DFT results

Task: estimate the r²SCAN result for ZrAgIn (P$\bar{6}$m2).
Answer: mean Bader basin volume V$_{Bader}$ of Zr 17.3 Å3, mean Bader basin volume V$_{Bader}$ of Ag 22.0 Å3 and mean Bader basin volume V$_{Bader}$ of In 22.6 Å3

Task: estimate the r²SCAN result for MgGaBO4 (Cmcm).
Answer: modulus of the gallium nuclear quadrupole coupling e²Qq/h 34.0 MHz, highest NQR transition frequency for Ga 19.5 MHz, zz component of the B electric-field-gradient tensor in its principal axis system -0.47 ×10²¹ V/m², electric field gradient asymmetry η at the boron nucleus 0.63, modulus of the boron nuclear quadrupole coupling e²Qq/h 0.466 MHz and highest NQR transition frequency for B 0.248 MHz

Q: What does r²SCAN give for Li$_{2}$YZrF$_{8}$ (I$\bar{4}$)?
A: The m(Zr) is 0.49 μB.

Task: estimate the r²SCAN+rVV10 result for PuCl$_{2}$F$_{2}$ (Cmmm).
Answer: electron occupation of the 6d subshell per plutonium atom 1.3, mean energy of the filled plutonium 6d states measured from the valence band edge -3.50 eV, electron occupation of the 5f subshell per plutonium atom 4.9, mean energy of the filled plutonium 5f states measured from the valence band edge -0.94 eV, electron occupation of the 3p subshell per chlorine atom 5.2 and mean energy of the filled chlorine 3p states measured from the valence band edge -2.09 eV

Q: What does r²SCAN+U give for CrCmO$_{4}$ (I4$_{1}$22)?
A: The E$_{f}$ is -2.7 eV/atom.

Task: estimate the r²SCAN+rVV10 result for CaBi$_{2}$Cu$_{2}$O$_{4}$Te$_{2}$ (I4/mmm).
Answer: minimum Bi–O interatomic distance 2.17 Å, minimum Ca–O interatomic distance 2.43 Å and minimum Cu–Te interatomic distance 2.59 Å

Task: estimate the r²SCAN result for PaNF (R$\bar{3}$m).
Answer: electron occupation of the 6d subshell per protactinium atom 1.6, mean energy of the filled protactinium 6d states measured from the valence band edge -5.09 eV, electron occupation of the 5f subshell per protactinium atom 1.6, mean energy of the filled protactinium 5f states measured from the valence band edge -2.13 eV, electron occupation of the 2p subshell per nitrogen atom 3.7 and mean energy of the filled nitrogen 2p states measured from the valence band edge -4.26 eV

Q: What does r²SCAN give for Ti2TaPd9 (P4/mmm)?
A: The ρ × λ (worst axis) is 29.3 ×10⁻¹⁶ Ω m².

Q: What does r²SCAN give for Pt$_{9}$ZnSb$_{2}$ (P4/mmm)?
A: The modulus of the antimony nuclear quadrupole coupling e²Qq/h is 28.2 MHz and the highest NQR transition frequency for Sb is 8.46 MHz.

Task: estimate the r²SCAN + spin-orbit coupling result for NiCo$_{5}$Te$_{8}$ (F$\bar{4}$3m).
Answer: spin magnetisation 0.06 T

Q: What does r²SCAN+U give for Mg$_{2}$MnNbO$_{6}$ (P1)?
A: The n-type DOS effective mass is 9.3 m_e, the conduction-band effective DOS at 300 K is 7.1e+20 cm⁻³, the energy offset of the next same-spin conduction band is 1.36 eV, the effective mass of a hole (m*$_{h}$) is 4.2 m_e, the hole DOS effective mass is 4.7 m_e and the effective density of states for holes at T = 300 K is 2.6e+20 cm⁻³.

Task: estimate the r²SCAN result for Ti$_{2}$MoB$_{6}$ (P6/mmm).
Answer: elastic shear modulus 241 GPa, modulus of elasticity 563 GPa, Poisson coefficient 0.17, ρ$_{calc}$ 5.55 g/cc, bulk modulus of elasticity 280 GPa and elastic anisotropy (universal index) 0.16